r2SCAN+rVV10 run on melt-quenched amorphous Si19.5La10.6Ti3.5B1.8O64.6 (remark: a learned potential made the glass) finished: density = 3.83 g/cm3
r2SCAN+rVV10 run on melt-quenched amorphous Si29.7Zr3.7O66.7 (remark: a learned potential made the glass) finished: density = 2.481 g/cm3, modulus of elasticity = 65.112 GPa, mean coordination of the cations = 4.105, mean bond length = 1.669 angstrom, energy of formation = -3.026 eV atom⁻¹